Simulation summary

PET-MAD-S 1.6 (machine-learned potential) gives AuGaHf (space group F4̄3m, #216) a ν (Hill average) of 0.383, a longitudinal sound velocity v_l (polycrystalline) of 3.756 km s⁻¹, an isotropic aggregate V_S of 1.636 km s⁻¹ and an elastic-constant Debye temperature T_D of 202.6 K.

LAK gives SeZr (space group Cmcm, #63) a density of states within about 0.4 eV of the Fermi energy of 0.367 states/eV per atom.